Simulation summary

Formula & Symmetry & Case & Functional & Remark & Result \\
\hline
BO4V & #82 & - & HSE06 & - & calculated lowest direct bandgap 4.50 eV \\
LaAu2Si2 & I4/mmm & neutral La vacancy, La-rich & r2SCAN & - & formation energy E_f 4.60 eV \\
Sc4C3 & Cmmm & - & r2SCAN+rVV10 & the magnetic order is undecided & net magnetization 0.11 μ_B/atom \\
OZr4 & #194 & face: (0 0 1) & r2SCAN, with faces that a learned potential relaxed and DFT didn't & - & E_form of a 5 nm particle from MLFF-relaxed slabs not re-relaxed in DFT -0.847 eV per atom \\